Simulation summary

| crystal | case | method | remark | r(W-H) [Å] | lower end of the W–W bond-length range [Å] | longest W-W bond distance [Å] | substrate–adsorbate bond distance d(W–Si) [Å] |
|---|---|---|---|---|---|---|---|
| bare W(110) surface | surface W atom (bonded to H and 10 W, and to Si of the adsorbate; 0.1 Å above the adsorbate-free surface's top heavy atom; one of 4 alike) beside reacted Si2H6 (split into 2 × SiH3 (on W)), areal coverage of 0.88 per square nanometer | r2SCAN+rVV10 | other products may be lower | 1.82 | 2.72 | 3.21 | 2.51 |